HSE06 hybrid DFT predicts that Cu<sub>8</sub>U<sub>3</sub>ScSi<sub>8</sub> (I4mm, no. 107) ((001) biaxial strain, ε = +1.5%) has a total magnetic moment per atom of 0.32 μB/atom. SevenNet-0 (machine-learned potential) gives NiV<sub>5</sub>Nb<sub>6</sub> (Immm, no. 71) a G<sub>H</sub> of 33.80 GPa, a Hill-averaged Young's modulus of 95.79 GPa, a Poisson's ratio (Voigt–Reuss–Hill average) of 0.417, a polycrystalline longitudinal sound velocity of 5.543 km s⁻¹, a transverse wave speed c<sub>T</sub> in a polycrystalline solid of 2.093 km s⁻¹ and an elastic Debye temperature θ<sub>D</sub> of 282.9 K. DFT-LDA predicts that CoVHfSi<sub>2</sub> (I-4m2, no. 119) (remark: doubtful) has a frequency of the lowest Γ-point optical mode (negative values denote imaginary frequencies) of -161.3 cm-1. DFT-LDA predicts that ZnCu<sub>4</sub>Hf (F-43m, no. 216) has a near-Fermi-level density of states (DOS, window half-width ≈ 0.2 eV) of 0.196 states/eV per atom. r2SCAN meta-GGA gives Ir<sub>3</sub>Si<sub>2</sub> (P-3m1, no. 164) ((0001) biaxial strain, ε = +2%) a near-Fermi-level density of states (DOS, window half-width ≈ 0.2 eV) of 0.195 states/eV per atom, a total energy per atom referenced to zero strain of 12.40 meV atom⁻¹ and an avg. in-plane stress (+ = tension) of 7.141 GPa. r2SCAN meta-GGA gives ZnNa<sub>4</sub>P<sub>2</sub> (R-3m, no. 166) a computed bandgap energy of 1.38 eV. RS-DDH predicts that silicon tetrachloride (SiCl<sub>4</sub>) (I-43m, no. 217) has a computed bandgap energy of 9.83 eV. rSCAN gives Ta<sub>7</sub>SrO<sub>9</sub> (P4/mmm, no. 123) a near-Fermi-level density of states (DOS, window half-width ≈ 0.4 eV) of 0.194 states/eV per atom. DFT (PBEsol) gives ZnCdSr<sub>2</sub>O<sub>2</sub>Te<sub>2</sub> (P3m1, no. 156) an effective mass of electrons of 0.19 m₀. HSE06 hybrid DFT gives YSrF<sub>5</sub> (C2/c, no. 15) a volume per atom of 13.8 Å3/atom. r2SCAN meta-GGA gives Mo<sub>2</sub>NbZrSi<sub>2</sub> (Pmn2<sub>1</sub>, no. 31) an enthalpy of formation of -0.65 eV atom⁻¹. r2SCAN+rVV10 gives Cr<sub>3</sub>Fe<sub>2</sub>O<sub>12</sub> (P2<sub>1</sub>/c, no. 14) (remark: not the ground state) an enthalpy of formation of -1.74 eV atom⁻¹. r2SCAN meta-GGA gives TaWIrPt5 (Amm2) a D<sub>calc</sub> of 20.79 g/cc, an average nearest-neighbor distance of 2.730 Å, a lattice parameter a of 4.581 Å, a b lattice parameter of 5.530 Å, a c-axis length of 9.665 Å and an average Pt-site bond length (12 nearest neighbors) of 2.791 Å. r2SCAN meta-GGA predicts that Cs2HI (P4/mbm) (+0.5% biaxial strain in the (001) plane) has an effective mass of electrons of 0.67 m₀. r2SCAN meta-GGA gives GeSnSTe (I-4m2, no. 119) an enthalpy of formation of -0.10 eV atom⁻¹. r2SCAN meta-GGA gives Cr2OTeBr2 (Pmmn) (at 1 GPa) a total magnetic moment per atom of 1.06 μB/atom.